Simulation summary

crystal, symmetry, case, theory, remark, result
SnZrBr6, C2/m, -, r²SCAN+D3(BJ), doubtful, direction-averaged hole mass mh (harmonic mean) 0.438 mₑ
ScNbF8, "Amm2, No. 38", -, r²SCAN+D3(BJ), doubtful, direction-averaged hole mass mh (harmonic mean) 3.921 mₑ
Cd2ZnHgTe4, Pmm2, -, N12, doubtful: the gap is so narrow that the bands may be inverted, direction-averaged hole mass mh (harmonic mean) 0.080 mₑ
NiZnC6N6, "Fm-3m, No. 225", -, DFT-r2SCAN, -, direction-averaged hole mass mh (harmonic mean) 1.200 mₑ
ordered Zr0.75Ti0.25S2, "P-43m, No. 215", -, HSE12, doubtful, direction-averaged hole mass mh (harmonic mean) 0.845 mₑ
Pb2HgSn3S6, "C2/m, No. 12", -, DFT-r2SCAN, -, direction-averaged hole mass mh (harmonic mean) 0.736 mₑ; optical transition energy (median) 3.223 eV
C7H4F2Se, P21/m, -, PBEsol+D3(BJ), doubtful, direction-averaged hole mass mh (harmonic mean) 7.090 mₑ
monoclinic AlNbO4, -, "+1.5% strain along [010], no Poisson relaxation", DFT-HSE06, doubtful, direction-averaged hole mass mh (harmonic mean) 2.949 mₑ
C20H16, "P-1, No. 2", -, DFT (LDA), doubtful, direction-averaged hole mass mh (harmonic mean) 3.244 mₑ
ordered MgS0.5Se0.25Te0.25, "I-42m, No. 121", -, DFT-PBEsol, doubtful, direction-averaged hole mass mh (harmonic mean) 1.012 mₑ
Mg2HfZrN4, P2/m, "+2% biaxial strain in the (001) plane, other dimensions held", DFT-r2SCAN, -, direction-averaged hole mass mh (harmonic mean) 0.488 mₑ; energy relative to the unstrained structure 13.38 meV/atom; average of the two in-plane principal stresses (tension taken as positive) 9.051 GPa
PbZn3Se3Te, "Imm2, No. 44", -, DFT-PBEsol, -, direction-averaged hole mass mh (harmonic mean) 0.603 mₑ